| Formula | Space group | System | Functional | Result | observed |
|---|---|---|---|---|---|
| PbAc4Te3 | I4/mmm | (100) surface | r²SCAN+rVV10 | work function φ 2.74 eV | - |
| NaCl-type potassium iodide(100) surface | - | - | DFT (r2SCAN) | γ<sub>surf</sub> 0.11 J m-2 | KI (Fm-3m): surface energy 0.139 J/m² ((001) face, extrapolated to 0 K, cleavage or contact angle) |
| tetragonal Cd1 Mg15 S32 Zn16 | #119 | - | r²SCANh | calculated band gap including spin-orbit coupling 3.75 eV; crystallographic density D<sub>x</sub> 3.13 g/cm3; energy relative to the most stable decomposition products 30 meV per atom | - |
| ZnAl2GeN4 | Pmn21 | (230) surface | r²SCAN+rVV10 | γ<sub>surf</sub> 2.34 J m-2 | - |